Computed values

Compound  Space group  System  Functional  Remark  Substitution energy [eV]
α-GeSe  Pnma  Cd substituting for Ge, 1 in 16  rVV10  -  0.0
Ta3B2  P4/mbm  Sb substituting for Ta (12-fold site), 1 in 18  OFR2  doubtful: it includes the strain energy of another functional's geometry  3.1
tetragonal W4Mo  I4/m  vanadium-for-Mo substitution, 1 of 5 replaced  PBEsol  -  -0.5
rhombohedral Mg3Ag4Al  R-3m  Zn-for-Al substitution, 1 of 4 replaced  r2SCAN+rVV10  -  0.2
ScIn7N8  C2/m  C substituting for N (site 1 of 4), 1 in 16  r2SCAN+rVV10  -  3.4
rhombohedral TaNbCN  R-3m  Bi-for-Nb substitution, 1 of 8 replaced  r2SCAN  -  7.0
W2S2SeTe  P3m1  Bi substituting for Te (site 2 of 2), 1 in 6  rVV10  -  1.0
tetragonal La5Ag4Al  P4/mmm  Si-for-Al substitution, 1 of 4 replaced  r2SCAN  -  -0.4
orthorhombic Ti3Cu4Al  Pmm2  Pd-for-Cu substitution (site 3 of 3), 1 of 16 replaced  MACE-MPA-0 (machine-learned potential)  -  -1.0
rhombohedral LuCuO2  R-3m  Hf-for-Lu substitution, 1 of 7 replaced  r2SCAN  doubtful  2.0
hexagonal Au2ZnGa2  P6_3/mmc  Cd-for-Au substitution, 1 of 12 replaced  r2SCAN  -  0.9
rhombohedral Zr2WTi2C5  R3m  P-for-C substitution (next to 3 Ti and 3 W), 1 of 20 replaced  MACE-MPA-0 (machine-learned potential)  -  0.0
V2GaC MAX phase  -  Bi-for-Ga substitution, 1 of 8 replaced  vdW-DF2  -  2.1
CaGa4O7  C2/c  B substituting for Ga (site 2 of 2), 1 in 16  r2SCAN  -  -0.5
monoclinic Pt2Se3Te  P2/m  Br-for-Te substitution, 1 of 4 replaced  rVV10  -  0.1
orthorhombic Ru2NiAg  Cmmm  Cu-for-Ag substitution, 1 of 9 replaced  HSE06  -  -1.2
A15 Ti3Pd  -  Ag-for-Pd substitution, 1 of 8 replaced  PBEsol  -  1.3
monoclinic Au4Sn2Sb  P2_1/m  Ga-for-Au substitution (7-fold site), 1 of 16 replaced  OFR2  doubtful: it includes the strain energy of another functional's geometry  0.3
RuB  P-6m2  Co substituting for Ru, 1 in 18  MACE-MPA-0 (machine-learned potential)  -  0.5
orthorhombic germanium(IV) sulfide  Fdd2  Mn-for-Ge substitution (site 1 of 2), 1 of 12 replaced  r2SCAN+rVV10  doubtful: it includes the strain energy of another functional's geometry  0.0
arsenic(III) selenide  -  S-for-Se substitution (3-fold site) in a sheet, 1 of 27 replaced  PBEsol  -  0.0
rhombohedral CsAcS2  R-3m  Cl-for-S substitution, 1 of 14 replaced  r2SCAN+D3(BJ)  doubtful  0.5
orthorhombic CsLa2CuSe4  Cmcm  P-for-Se substitution (next to 1 Cu), 1 of 16 replaced  BEEF-vdW  doubtful: it includes the strain energy of another functional's geometry  2.2
HfRh2Ga  P4/mmm  Pd substituting for Rh, 1 in 16  PBEsol  -  0.7
Sc5Al3  C2/m  Ga substituting for Al (next to 12 Sc), 1 in 12  r2SCAN+SOC  doubtful: it includes the strain energy of another functional's geometry  -0.3
monoclinic sodium hexafluoroscandate  -  Cl-for-F substitution (site 1 of 3), 1 of 24 replaced  SevenNet-0 (machine-learned potential)  -  2.4
Cu2HgSnTe4  I-42m  Br substituting for Te, 1 in 16  r2SCAN+D3(BJ)  -  -0.1
hexagonal La2PdAs2  P6_3/mmc  Pt-for-Pd substitution, 1 of 6 replaced  PBEsol  -  -0.1
hexagonal Ni3In  -  Na-for-In substitution, 1 of 6 replaced  HSE06  doubtful: the cell isn't fully relaxed  1.5
tetragonal Mg3Cd3Zn2S8  P-4  Ag-for-Mg substitution (site 1 of 2), 1 of 6 replaced  PBEsol  -  3.5
trigonal In2Ga2P3Sb  P3m1  Ge-for-P substitution (site 1 of 3), 1 of 12 replaced  r2SCAN+SOC  doubtful  1.2
enargite Cu3AsS4  -  Te-for-Cu substitution (site 2 of 2), 1 of 12 replaced  r2SCAN  doubtful: it includes the strain energy of another functional's geometry  3.0